First-principles data

## Bi(0001)/HgF<sub>2</sub>(111) interface
r2SCAN+rVV10 results
remark: this method failed a lab check: work of separation
work of interfacial separation: 0.801 J/m2

## MgO(100)/Rh<sub>2</sub>S<sub>3</sub>(001) interface, coincidence cell 2
r2SCAN+rVV10 results
work of interfacial separation: 0.424 J/m2
minimum interfacial distance: 2.55 angstrom
interface dipole potential step ΔV: -0.665 eV

## SnS<sub>2</sub>(0001)/AgGaS<sub>2</sub>(110) interface
r2SCAN+rVV10 results
work of interfacial separation: 0.204 J/m2
minimum interfacial distance: 3.26 angstrom
interface dipole potential step ΔV: 0.0266 eV

## MgTe<sub>2</sub>O<sub>5</sub>(110)/Zn<sub>2</sub>SnO<sub>4</sub>(001) [spinel (100)] interface
r2SCAN+rVV10 results
work of interfacial separation: 1.15 J/m2
minimum interfacial distance: 1.95 angstrom

## Pd<sub>2</sub>Si(10-10)/CdO(100) interface
r2SCAN+rVV10 results
remark: this method failed a lab check: work of separation
work of interfacial separation: 2.22 J/m2

## film of Cu(111) on LiTaO<sub>3</sub>(10−10) (lithium niobate type)
r2SCAN+rVV10 results
remark: this method failed a lab check: a work of adhesion's change between two substrates
work of separation (WoS): 1.01 J/m2
work of adhesion (capped at twice the metal surface energy): 1.01 J/m2
contact angle: 117 °

## PrCd(110)/NaCl(110) interface, coincidence cell 3
r2SCAN+rVV10 results
remark: this method failed a lab check: work of separation
work of interfacial separation: 0.860 J/m2

## Ir(111)/Sc<sub>5</sub>Ge<sub>3</sub>(0001) interface
r2SCAN+rVV10 results
work of interfacial separation: 3.80 J/m2
minimum interfacial distance: 2.30 angstrom
contact potential difference: 3.21 eV

## Ta(110) on MgF2(101) (rutile structure)
r2SCAN+rVV10 results
remark: this method failed a lab check: a work of adhesion's change between two substrates
work of separation (WoS): 0.800 J/m2
work of adhesion (capped at twice the metal surface energy): 0.804 J/m2
contact angle: 136 °

## P-3m1 MgCl2(0001) on R-3m KBiS2(10-14), fit 2
r2SCAN+rVV10 results
work of interfacial separation: 0.196 J/m2
minimum interfacial distance: 3.28 angstrom
interface dipole potential step ΔV: -0.123 eV

## Rh(001) on SnO2(100) (rutile structure)
r2SCAN+rVV10 results
remark: this method failed a lab check: a work of adhesion's change between two substrates
work of separation (WoS): 2.22 J/m2
work of adhesion (capped at twice the metal surface energy): 2.22 J/m2
contact angle: 106 °

## α-W(110)/CaO(100) interface, coincidence cell 2
r2SCAN+rVV10 results
remark: this method failed a lab check: work of separation
work of interfacial separation: 1.11 J/m2

## ZrSiO<sub>4</sub>(110)/LaOBr(001) interface
r2SCAN+rVV10 results
work of interfacial separation: 0.186 J/m2
minimum interfacial distance: 3.10 angstrom
interface dipole potential step ΔV: 0.0712 eV

## AgCl(100)/KBrO<sub>3</sub>(11-20) interface
r2SCAN+rVV10 results
work of interfacial separation: 0.397 J/m2
minimum interfacial distance: 2.36 angstrom
interface dipole potential step ΔV: 0.536 eV

## ScAlN<sub>2</sub>(010) [wurtzite (10-10)]/rhombohedral Al<sub>2</sub>O<sub>3</sub>(01-12) interface
r2SCAN+rVV10 results
work of interfacial separation: 2.22 J/m2
minimum interfacial distance: 2.05 angstrom
interface dipole potential step ΔV: -1.68 eV

## Cu<sub>2</sub>HgGeS<sub>4</sub>(001)/Cu<sub>2</sub>CdGeSe<sub>4</sub>(001) interface
r2SCAN+rVV10 results
work of interfacial separation: 0.931 J/m2
minimum interfacial distance: 2.29 angstrom
interface dipole potential step ΔV: -0.0153 eV

## CaF<sub>2</sub>(110)/MgS(100) interface
r2SCAN+rVV10 results
work of interfacial separation: 0.824 J/m2
minimum interfacial distance: 2.16 angstrom
interface dipole potential step ΔV: -1.93 eV

## P-4m2 AlInP2(112) [zincblende (110)] on P-4m2 Si3Ge(112) [diamond structure (110)]
r2SCAN+rVV10 results
work of interfacial separation: 2.56 J/m2
minimum interfacial distance: 2.27 angstrom
interface dipole potential step ΔV: -0.329 eV

## HfGe<sub>2</sub>(010)/cubic BN(110) interface
r2SCAN+rVV10 results
remark: this method failed a lab check: work of separation
work of interfacial separation: 2.09 J/m2

## TiO<sub>2</sub>(112) (I4<sub>1</sub>/amd)/SrWO<sub>4</sub>(001) interface
r2SCAN+rVV10 results
work of interfacial separation: 1.33 J/m2
minimum interfacial distance: 2.20 angstrom
interface dipole potential step ΔV: 1.26 eV

## Pd<sub>3</sub>Sn(111)/Ho<sub>2</sub>O<sub>2</sub>Se(0001) interface
r2SCAN+rVV10 results
remark: this method failed a lab check: work of separation
work of interfacial separation: 0.973 J/m2

## RbF(100)/Bi<sub>2</sub>GeO<sub>5</sub>(110) interface, coincidence cell 2
r2SCAN+rVV10 results
work of interfacial separation: 0.444 J/m2
minimum interfacial distance: 2.25 angstrom
interface dipole potential step ΔV: -0.614 eV

## In(101)/BAs(111)B interface
r2SCAN+rVV10 results
remark: this method failed a lab check: work of separation
work of interfacial separation: 1.47 J/m2

## P41212 Ti5Si4(001) on P213 PtAl(100)
r2SCAN+rVV10 results
work of interfacial separation: 3.36 J/m2
minimum interfacial distance: 2.48 angstrom
contact potential difference: -0.867 eV

## ZnSe(110)/ScAlO<sub>3</sub>(100) interface
r2SCAN+rVV10 results
work of interfacial separation: 0.549 J/m2
minimum interfacial distance: 1.98 angstrom
interface dipole potential step ΔV: 0.808 eV

## Pd<sub>3</sub>Te<sub>2</sub>(010)/tetragonal ZrO<sub>2</sub>(001) interface
r2SCAN+rVV10 results
remark: this method failed a lab check: work of separation
work of interfacial separation: 0.621 J/m2

## P63/mmc NbSe2(0001) on Pm-3n V3Si(111)
r2SCAN+rVV10 results
work of interfacial separation: 2.81 J/m2
minimum interfacial distance: 2.43 angstrom
contact potential difference: 1.76 eV

## cubic TaN(100)/GdGaO<sub>3</sub>(001) interface
r2SCAN+rVV10 results
remark: this method failed a lab check: work of separation
work of interfacial separation: 2.35 J/m2

## hexagonal GaN(11-20)/Y<sub>2</sub>MoO<sub>6</sub>(100) interface
r2SCAN+rVV10 results
work of interfacial separation: 1.16 J/m2
minimum interfacial distance: 1.94 angstrom
interface dipole potential step ΔV: 0.368 eV

## F-43m GaP(110) on Fd-3m La2Zr2O7(110)
r2SCAN+rVV10 results
work of interfacial separation: 0.888 J/m2
minimum interfacial distance: 1.92 angstrom
interface dipole potential step ΔV: 1.79 eV

## P63mc ZnO(10-10) on P21 HfZrO4(001) [ferroelectric hafnia (100)], fit 3
r2SCAN+rVV10 results
work of interfacial separation: 1.61 J/m2
minimum interfacial distance: 1.96 angstrom
interface dipole potential step ΔV: -0.600 eV

## R-3m CaCN2(01-12) on I4/mmm Bi2O2Se(101)
r2SCAN+rVV10 results
work of interfacial separation: 0.460 J/m2
minimum interfacial distance: 2.52 angstrom
interface dipole potential step ΔV: 0.00629 eV